Computed values

crystal; symmetry; theory; bulk modulus B [GPa]
Fe6GaSb3; P6_3/m, #176; DFT (r2SCAN); 76